Within harmonic transition-state theory on r2SCAN+rVV10//rev-vdW-DF2, CH3CH2CH(ads) → CH3CH2C(ads) + H(ads) on the Mo(110) surface (remark: the same calculation in rev-vdW-DF2 missed its lab check on barriers) is found to have a log10 of the forward rate constant in s⁻¹ (200 °C) of 12.2, a log10 of the forward rate constant in s⁻¹ (300 °C) of 12.4, a log10 of the forward rate constant in s⁻¹ (400 °C) of 12.6 and a log10 of the backward rate constant in s⁻¹ (300 °C, per site at unit coverages) of 4.4. Within harmonic transition-state theory on optB88-vdW//rev-vdW-DF2, the SiHF3* ⟶ SiF3* + H* dissociation on the mixed Ru/Si-terminated (110) facet of RuSi (CsCl type) (remark: the same calculation in rev-vdW-DF2 missed its lab check on barriers; a pose with a barely broken bond is lower; the path may rise further; it probably has a faster way to split; only an estimate, as no saddle converged) is found to have a log10 of the forward rate constant in s⁻¹ (200 °C) of 11.7, a log10 of the forward rate constant in s⁻¹ (300 °C) of 11.8 and a log10 of the forward rate constant in s⁻¹ (400 °C) of 11.9. Within harmonic transition-state theory on RPBE//rev-vdW-DF2, the reaction CH3C(CH2)NCCHN* → CH3C(CH)NCCHN* + H* on Co/Si-terminated CoSi(100) is found to have a log10 of the forward rate constant in s⁻¹ (200 °C) of 8.4, a log10 of the forward rate constant in s⁻¹ (300 °C) of 9.4, a log10 of the forward rate constant in s⁻¹ (400 °C) of 10.1 and a log10 of the backward rate constant in s⁻¹ (300 °C, per site at unit coverages) of 11.6. Within harmonic transition-state theory on r2SCAN+rVV10//rev-vdW-DF2, the OCCHCO* fragmentation step giving CHCO* + CO* on an Co(0001) slab (remark: the same calculation in rev-vdW-DF2 missed its lab check on barriers) is found to have a log10 of the forward rate constant in s⁻¹ (200 °C) of 8.6, a log10 of the forward rate constant in s⁻¹ (300 °C) of 9.5, a log10 of the forward rate constant in s⁻¹ (400 °C) of 10.1 and a log10 of the backward rate constant in s⁻¹ (300 °C, per site at unit coverages) of 1.4.